Calculated properties

compound	space group	case	method	remark	work function φ [eV]
NiCu3Al3(11-20) surface	R3m, #160	5.4 Å film	HSEsol	-	4.1
VW4Si3(101) surface	I4/mcm, #140	8.6 Å film	DFT-r2SCAN	-	4.5
RhGaO4(100) surface	I41md, #109	9.5 Å film	DFT-PBEsol	-	6.9
Ge2Te3	-	Al substituting for Ge (Al_Ge) (4-fold site) in a sheet, 25% Al	DFT-r2SCAN	-	5.1
Mg2Sc3Ni2	-	(110) film, about 11 Å thick (on the ordered crystal's own axes)	HSEsol	doubtful	3.7
La2Au4Ag3(001) surface	Fmmm, #69	14.5 Å film	HSE12	-	3.7
Y3ScIr4(110) surface	P4/mmm, #123	9.3 Å film	DFT-HSE06	-	3.8
HfNb2Se6	-	Sb substituting for Nb (Sb_Nb) in a sheet, 1 in 6	DFT-r2SCAN	-	5.3